DFT results

Compound & Symmetry & System & Method & Remark & Energy of H2's fragments side by side in RPBE [eV] \\
\hline
Zn$_2$Ni$_5$B$_2$As & P4/mbm & (110) face & RPBE & on (110), next to As, B and Ni & 0.38 \\